GGA-PBEsol predicts that VAu₄ in I4/m has a net magnetic moment of 0.42 μB per atom. As measured, VAu4 (I4/m) has a saturation moment per atom of 0.2 μB (approximate, one of several experimental values).
vdW-DF-C09 predicts that a (1 0 0) slab of LaFeSi in P4/nmm (film 4.0 angstroms in thickness) has a net magnetic moment of 0.31 μB per atom.
GGA-PBEsol predicts that a (1 0 0) slab of FePtPd₂Ni₂ in C2 (film 6.5 angstroms in thickness) has a net magnetic moment of 0.92 μB per atom.
GGA-PBEsol gives the (100) surface of VGeO4 in Cmmm (9.5 Å film) a net magnetic moment of 0.13 μB per atom.
GGA-PBEsol gives a (112̄0) slab of Co₃Si₂ in P6̄m2 (film 3.8 angstroms in thickness) a net magnetic moment of 0.36 μB per atom.
r²SCAN+rVV10 gives the (10-10) surface of hcp Ni in P63/mmc (6.4 Å film) a net magnetic moment of 0.75 μB per atom.
LDA gives a two-dimensional structure of rhombohedral CrBr₃ (1-layer) a net magnetic moment of 0.75 μB per atom.
TPSS predicts that a two-dimensional structure of CoCl₂ in P3̄m1 (3 monolayers) has a net magnetic moment of 1.00 μB per atom.
GGA-PBE gives YMn6Sn5Ge in P-6m2 a net magnetic moment of 0.97 μB per atom.
rev-vdW-DF2 gives a two-dimensional structure of BiI3-type VBr₃ (2 monolayers) a net magnetic moment of 0.50 μB per atom.
GGA-PBE predicts that MnFeGe₂ in P2₁ has a net magnetic moment of 0.76 μB per atom.
r²SCAN predicts that MnBi in P6₃/mmc has a net magnetic moment of 1.83 μB per atom. In experiments on it, the saturation moment per atom is 1.98 μB (NiAs type, annealed above 200 C).